Task: estimate the DD-RSH-CAM result for an Ar interstitial defect in hexagonal lanthanum(III) oxide.
Answer: shortest Ar–O separation, defect charge 0 2.57 Å